## triclinic Co2P2O7 in P-1
r²SCAN+U results
average Co Bader charge: 1.50 e
average P Bader charge: 3.90 e
average O Bader charge: -1.54 e

## tetragonal Ta2NiPd6 in P4_2/mnm
r²SCAN results
interband part of Im ε(ω) at a photon energy of 3 eV: 23
interband part of Im ε(ω) at a photon energy of 5 eV: 8.9